Calculated properties

According to transition-state theory on r²SCAN+rVV10, HfCl4 adsorbed on a full inhibitor layer of octylphosphonic acid (bound by OctPO3H2 → PC8H18O3* + ½ H2; 5.4 per nm²) on bare W(110) (1.48 nm² cell) (remark: not checked against measurements; with estimated vibrations) has a log10[k_des,mol (s⁻¹)] at 150 °C of 12.2. According to transition-state theory on ωB97M-V//r²SCAN+rVV10, (1,3-cyclohexadiene)(methylcyclopentadienyl)iridium adsorbed on a full inhibitor layer of (dimethylamino)trimethylsilane (bound by SiMe3(NMe2) + H* → SiC3H9* + C2H7N; 2.8 per nm²) on amorphous SiO2 with 4.1 OH per nm² (1.45 nm² cell) (remark: not checked against measurements; one patch of a glass that a learned potential made; the slab has a lower form; with estimated vibrations) has a log10[k_des,mol (s⁻¹)] at 150 °C of 10.5, a log10[k_des,mol (s⁻¹)] at 250 °C of 12.0 and a log10[k_des,mol (s⁻¹)] at 350 °C of 13.0. At the transition-state theory on optB88-vdW//r²SCAN+rVV10 level, H2 adsorbed on amorphous HfO2 with 6.7 OH per nm², carrying the product of O-H* + WF6 → O-WF5* + HF (1.19 nm² cell) (remark: not checked against measurements; one patch of a glass that a learned potential made; the precursor's own reaction is doubtful) shows a log10[k_des,mol (s⁻¹)] at 450 °C of 13.2. According to transition-state theory on r²SCAN+rVV10, tetrakis(dimethylamido)hafnium adsorbed on a full inhibitor layer of butanethiol (bound by BuSH → C4H9S* + ½ H2; 5.9 per nm²) on clean Cu(100) surface (slab cell with a surface area of 1.01 nm²) (remark: not checked against measurements; with estimated vibrations) has a log10[k_des,mol (s⁻¹)] at 150 °C of 12.0. At the transition-state theory on r²SCAN+rVV10 level, bis(1-dimethylamino-2-propoxo)copper adsorbed on a full inhibitor layer of aniline (bound by aniline → C6H6N* + ½ H2; 4.5 per nm²) on bare TiN(100) (1.78 nm² cell) (remark: not checked against measurements; its electronic state is in doubt; with estimated vibrations) shows a log10[k_des,mol (s⁻¹)] at 150 °C of 11.6. According to transition-state theory on HSE06-D3(BJ)//r²SCAN+rVV10, MoCl5 adsorbed on a full inhibitor layer of (dimethylamino)dimethyl(3,3,3-trifluoropropyl)silane (bound by SiMe2(C2H4CF3)(NMe2) + H* → SiC5H10F3* + C2H7N; 1.8 per nm²) on amorphous Al2O3 with 7.2 OH per nm² (1.11 nm² cell) (remark: not checked against measurements; one patch of a glass that a learned potential made; the slab has a lower form; with estimated vibrations) has a log10[k_des,mol (s⁻¹)] at 250 °C of 11.2 and a log10[k_des,mol (s⁻¹)] at 400 °C of 13.1. At the transition-state theory on ωB97M-V//r²SCAN+rVV10 level, Mo(CO)6 adsorbed on dimerized Si(100)-(2×1) slab bearing one NH2 per dimer along one side of the row and one H per dimer along the other (slab cell with a surface area of 1.18 nm²) (remark: not checked against measurements) shows a log10[k_des,mol (s⁻¹)] at 150 °C of 11.3, a log10[k_des,mol (s⁻¹)] at 250 °C of 12.4 and a log10[k_des,mol (s⁻¹)] at 350 °C of 13.1. At the transition-state theory on rev-vdW-DF2//r²SCAN+rVV10 level, H2 adsorbed on a full inhibitor layer of HCOOH (bound by HCOOH → CHO2* + ½ H2; 7.2 per nm²) on bare Mo(110) (1.54 nm² cell) (remark: r2SCAN+rVV10 missed its lab check on layers' densities and losses) shows a log10[k_des,mol (s⁻¹)] at 250 °C of 13.0, a log10[k_des,mol (s⁻¹)] at 350 °C of 13.0 and a log10[k_des,mol (s⁻¹)] at 450 °C of 13.0. According to transition-state theory on ωB97M-V//r²SCAN+rVV10, GeCl4 adsorbed on H-terminated Si0.5Ge0.5(100)-(2×1) (one H per dimer atom) (slab cell with a surface area of 1.22 nm²) (remark: not checked against measurements; one random arrangement of the alloy) has a log10[k_des,mol (s⁻¹)] at 150 °C of 11.5, a log10[k_des,mol (s⁻¹)] at 250 °C of 12.4 and a log10[k_des,mol (s⁻¹)] at 350 °C of 12.9. At the transition-state theory on optB88-vdW//r²SCAN+rVV10 level, bis(ethylcyclopentadienyl)ruthenium adsorbed on a full inhibitor layer of octylphosphonic acid (bound by OctPO3H2 → PC8H18O3* + ½ H2; 5.7 per nm²) on bare Ru(0001) (1.57 nm² cell) (remark: not checked against measurements; with estimated vibrations) shows a log10[k_des,mol (s⁻¹)] at 150 °C of 11.8 and a log10[k_des,mol (s⁻¹)] at 250 °C of 13.0. At the transition-state theory on rev-vdW-DF2//r²SCAN+rVV10 level, tetrakis(dimethylamido)zirconium adsorbed on a full inhibitor layer of butanethiol (bound by BuSH + OH* → C4H9S* + H2O; 3.0 per nm²), less one molecule per cell, on hydroxylated m-ZrO2(-111) surface (4.5 bridging OH/nm²) (slab cell with a surface area of 1.33 nm²) (remark: not checked against measurements; it binds more strongly between the inhibitors; with estimated vibrations) shows a log10[k_des,mol (s⁻¹)] at 150 °C of 12.9. According to transition-state theory on optB88-vdW//r²SCAN+rVV10, H2 adsorbed on amorphous Si3N4 with 4.3 NH2 and 4.3 NH per nm², carrying the product of Ru(PhEt)(Et-chd) → Ru(PhEt)* + Et-chd (slab cell with a surface area of 1.16 nm²) (remark: not checked against measurements; includes a rearrangement of the surface; one patch of a glass that a learned potential made; the precursor's own reaction is doubtful; the reference surface relaxed to a lower form; the slab has a lower form) has a log10[k_des,mol (s⁻¹)] at 450 °C of 13.0.